Computed values

SevenNet-0 (machine-learned potential) gives Ba6BiSb2Br3 [C2/m] a transverse acoustic velocity v_T in polycrystalline form of 1.796 km/s and a θ_D from the mean sound velocity of 172.4 K.

GGA-PBEsol gives TaNbAs2 (tantalum niobium arsenide) [Pc] a transverse acoustic velocity v_T in polycrystalline form of 3.114 km/s and a θ_D from the mean sound velocity of 400.4 K.

SevenNet-l3i5 (machine-learned potential) predicts that Co4Al4SiGe3 [I4mm] has a transverse acoustic velocity v_T in polycrystalline form of 2.358 km/s and a θ_D from the mean sound velocity of 328.0 K.

GGA-PBEsol predicts that ZnLuGaSe2STe [P1] has a transverse acoustic velocity v_T in polycrystalline form of 1.436 km/s and a θ_D from the mean sound velocity of 161.6 K.